DFT results

At the PBEsol level, Ti substituting for Al at the Σ5 (310)[001] symmetric tilt grain boundary in NiAl with the CsCl structure (0.78 nm² per solute atom) (remark: not checked against measurements) shows a segregation energy from a substitutional site in bulk NiAl (negative if bound) (most stable site) of -0.25 eV.
According to PBEsol, S_Ni at the NiAl(110)/α-quartz SiO₂(0001) coincidence interface with O-terminated SiO₂ (Γ = 1/1.74 atoms/nm², 15:8 interface supercell, twisted by 30°, SiO₂ lattice strained 2.9% and 0.8%) (remark: not checked against measurements; an idealized interface, with no sites tried inside the SiO2; the partner has distorted; the solute relaxes over 1 Å off that site) has a segregation energy from a substitutional site in bulk NiAl (negative if bound) (most stable site) of -3.54 eV.